Simulation summary

stillwellite-type lanthanum borogermanate in P3₁ / r²SCAN / shear modulus μ 65 GPa / E-modulus 169 GPa
La₂PSe in R3̄m / r²SCAN / shear modulus μ 42 GPa / E-modulus 107 GPa
polar Dion–Jacobson phase CsNb₂NdO₇ / r²SCAN / shear modulus μ 41 GPa / E-modulus 103 GPa
Mg4ZnSe5 in R3m / r²SCAN / shear modulus μ 19 GPa / E-modulus 51 GPa
Ca₃Cr₂LaO₁₂Ti₂ in P1 / r2SCAN+U / shear modulus μ 107 GPa / E-modulus 269 GPa
In₈Sn₃Sr₃ in Immm / r2SCAN+rVV10 / shear modulus μ 15 GPa / E-modulus 41 GPa
wurtz-stannite CdCu₂S₄Si / r2SCAN+rVV10 / shear modulus μ 30 GPa / E-modulus 81 GPa
zircon-type samarium chromate(V) / r²SCAN / shear modulus μ 46 GPa / E-modulus 123 GPa
LuCrO4 in I41/amd / r2SCAN+U / shear modulus μ 55 GPa / E-modulus 148 GPa
F₃GeTl in P1 / r²SCAN / shear modulus μ 5 GPa / E-modulus 12 GPa
Ag6(TeO6)(O2) in P-1 / r2SCAN+rVV10 / shear modulus μ 27 GPa / E-modulus 70 GPa
MgSi₈Sr₃ in R32 / r²SCAN / shear modulus μ 27 GPa / E-modulus 72 GPa